DFT results

Task: estimate the detailed balance with unit sticking on optB88-vdW//rev-vdW-DF2 result for AlF2I adsorbed on Al-terminated NiAl(100) (remark: the same calculation in rev-vdW-DF2 missed its lab check on binding energies).
Answer: base-10 logarithm of the desorption rate constant in s⁻¹ at 200 °C -13.8, base-10 logarithm of the desorption rate constant in s⁻¹ at 300 °C -8.5 and base-10 logarithm of the desorption rate constant in s⁻¹ at 400 °C -4.7

Task: estimate the LDA + Kubo-Greenwood on PBEsol geometries result for Ir$_{48}$Ta$_{12}$N$_{40}$ (amorphous) (melt-quenched, atoms at rest) (remark: the same calculation in r2SCAN missed its lab check on glasses; some light atoms bonded to each other; its elements have begun to separate, so it may depend on the cell's size; not fully relaxed; a learned potential made the glass).
Answer: residual resistivity 219 μΩ-cm

Q: What does PBEsol give for S substituting for Cu at the coincidence interface of Al-terminated θ-CuAl2(001) with Ta-terminated WC-type TaN(0001) (one solute atom per 1.08 nm², matched at 3:15 surface cells, rotated by 15°, TaN strained by 0.1% and -3.7%) (remark: not checked against measurements; an idealized interface, with no sites tried inside the TaN; the solute relaxes over 1 Å off that site)?
A: The segregation energy from its most stable form, off the lattice sites beside an empty Cu site, in bulk CuAl2 (negative if bound) (most stable site) is -1.52 eV.

Task: estimate the HSE06 on r²SCAN+rVV10 geometries result for the P21/c monoclinic phase of HfO$_2$ with Gd dopants at 6.25% of cation sites and charge-neutralizing O vacancies at 1.56% of sites (clamped to the polar phase's (111) plane at -1% biaxial strain, in its own lowest orientation, one quasi-random Hf30Gd2O63 cell) (remark: not checked against measurements; the monoclinic phase is strongly distorted).
Answer: energy referenced to the polar Pca21 film -6.9 meV per formula unit

Q: What does rev-vdW-DF2 give for the reaction HCOOH* → HCO* + OH* on Mo(110) precovered with 4.5 N(CH3)2 per nm² (1.12 nm² cell) (remark: the layer rearranges into a higher form than its reference, and a lower one may exist)?
A: The TS C···O distance (bond cleavage) is 1.64 angstrom, the magnitude of the TS imaginary frequency with the slab atoms held fixed is 224 1/cm, the net charge on the adsorbate at the saddle point (Bader partitioning) is -1.17 e and the ΔZPE‡ (forward) is -0.05 eV.

Q: What does RPBE-D3//r²SCAN+rVV10 give for MoCl$_5$ on the hydroxylated (0001) surface of hexagonal La$_2$O$_3$ carrying 10.0 OH groups per nm² (coverage 0.83 per nm², intact) (remark: not checked against measurements; one of several forms of this termination; the surface is metastable, as it has a lower form; a bond of the surface opens)?
A: The electronic adsorption energy ΔE$_{ads}$, exothermic negative is -4.02 eV.

Q: What does r2SCAN give for interstitial Cu at the perfect screw dislocation in GaAs (gallium arsenide) in #216 (Burgers vector 1/2⟨110⟩, line along ⟨110⟩, core structure: glide set, reconstructed with a double period, one defect per 16.0 Å of line)?
A: The nearest-neighbor distance of Cu in bulk, q = +1 is 2.50 angstrom and the q_Löwdin(Cu), bulk, defect charge +1 is 0.84 e.

Task: estimate the HSE06 ΔSCF on r²SCAN+rVV10 geometries result for an F atom (in F4Mo; bonded to Mo; F-Mo 1.86 Å) of reacted MoF6 (split into F4Mo (on Hf and O) and 2 × F (on Hf)) on clean monoclinic HfO$_2$(001) surface (coverage 0.95 per nm²) (remark: its lab check passed, but had no case like this; the surface is metastable, as it has a lower form; other products may be lower).
Answer: F 1s core-level binding energy (CLBE, from the surface's pre-adsorption vacuum level, aligned to one measured peak) 690.77 eV